compound; symmetry; case; functional; result; observed
GaAlY2ScN5; Cm, #8; -; HSE06 hybrid DFT; computed band gap 3.19 eV; -
Sr3Ga3Ge2TaO14; P321, #150; -; HSE06 hybrid DFT; computed band gap 5.37 eV; -
indium nitride (InN); P42/mnm, #136; -1.5% biaxial strain in the (001) plane; HSE06 hybrid DFT; "lattice constant a 5.963 Å; lattice constant c 3.582 Å; density 6.718 g/cm³; mean distance to the nearest neighbour 2.120 Å; shortest distance from In to its first shell of neighbours 2.120 Å; longest distance from In to its first shell of neighbours 2.180 Å"; unstrained InN (wurtzite, P63mc): density 6810 kg/m³ (300 K)
In4Au5Ni; C2/m, #12; -; optB88-vdW; density of states within about 0.2 eV of the Fermi level 0.429 states/eV per atom; -